DFT results

[ωB97X-D3(BJ)] gaseous ZrH(iPr)3⁺, doublet, rearranged, cation of: hydridotriisopropylzirconium: ZPE = 7.719 eV
[ωB97X-D3(BJ)] gaseous GaMe2(iPr-amd)⁺, doublet, cation of: (N,N'-diisopropylacetamidinato)dimethylgallium: ZPE = 8.641 eV
[ωB97X-D3(BJ)] gaseous Mg(OiPr)2⁺, doublet, cation of: diisopropoxomagnesium: ZPE = 5.287 eV
[ωB97X-D3(BJ)] gaseous SiCl3(hfac)⁻, doublet, anion of: trichloro(hexafluoroacetylacetonato)silane: ZPE = 1.969 eV
[ωB97X-D3(BJ)] gaseous GaH2(hmds), name: (bis(trimethylsilyl)amido)dihydridogallium: ZPE = 6.666 eV
[ωB97X-D3(BJ)] gaseous Te(NEt2)(OH)⁺, doublet, cation of: (diethylamido)(hydroxo)tellurium (remark: the ion is at best metastable): ZPE = 4.176 eV
[ωB97X-D3(BJ)] gaseous BMe2(acac)⁻, doublet, anion of: (acetylacetonato)dimethylborane: ZPE = 5.146 eV
[ωB97X-D3(BJ)] gaseous GaCl2(hfac), name: dichloro(hexafluoroacetylacetonato)gallium: ZPE = 1.943 eV